r2SCAN+rVV10 gives the reaction [C4H10O3Si]H* + Hf(NMe2)4 → [C4H10O3Si]Hf(NMe2)3* + HNMe2 (Hf(NMe2)4 = tetrakis(dimethylamido)hafnium) at a full inhibitor layer of butyltrihydroxysilane (bound by Si(nBu)(OH)3 → SiC4H11O3* + ½ H2; 5.1 per nm²), less one molecule per cell, on clean Ru(0001) (1.57 nm² cell) (remark: the reference layer relaxed to a lower form) a reacting H-N distance at the transition state of 1.14 Å, a reacting Hf-O distance at the transition state of 3.16 Å, a reacting O-H distance at the transition state of 1.37 Å and a reacting Hf-N distance at the transition state of 2.20 Å.

transition-state theory on rev-vdW-DF2//r2SCAN+rVV10 predicts that the reaction Si(OH)(OtBu)3 → C12H27O4Si* + H* (by O-H scission; Si(OH)(OtBu)3 = tris(tert-butoxy)(hydroxy)silane) at a full inhibitor layer of butanethiol (bound by BuSH → C4H9S* + ½ H2; 6.1 per nm²) on clean Cu(111) (1.48 nm² cell, gas at 10 Pa) (remark: not checked against measurements; a structure isn't fully relaxed; a surface atom is drawn up, over an unknown barrier; an inhibitor lifts off the surface, over an unknown barrier; from a constrained structure, not a true saddle; includes a rearrangement of the surface; with estimated vibrations) has a Arrhenius activation energy of the reaction from the adsorbed state (250 °C) of 4.11 eV, a log10 of the rate constant of the reaction from the adsorbed state in s⁻¹ (250 °C) of -25.6 and a log10 of the reaction probability per collision (250 °C) of -41.3.

r2SCAN+rVV10 gives the reaction [C4H9S]* + SiH3(NSi2H6) → NSi2H6* + [C4H9S]SiH3 at a full inhibitor layer of butanethiol (bound by BuSH → C4H9S* + ½ H2; 6.1 per nm²), less one molecule per cell, on clean W(110) (1.48 nm² cell) (remark: not checked against measurements; other bonds change too; the reference layer relaxed to a lower form) a reaction energy (from the separated reactants to the adsorbed products) of -1.12 eV and a reaction energy (from the separated reactants to the separated products) of -1.56 eV.

optB88-vdW//r2SCAN+rVV10 gives the reaction O-H* + Ru(EtCp)2 → O-Ru(EtCp)* + EtCpH (Ru(EtCp)2 = bis(ethylcyclopentadienyl)ruthenium) at a full inhibitor layer of octylphosphonic acid (bound by OctPO3H2 + OH* → PC8H18O3* + H2O; 4.1 per nm²), less one molecule per cell, on amorphous SiO2 with 4.1 OH per nm² (1.45 nm² cell) (remark: not checked against measurements; one patch of a glass that a learned potential made; the reference layer relaxed to a lower form; the slab has a lower form) a reaction energy (from the separated reactants to the adsorbed products) of 1.17 eV.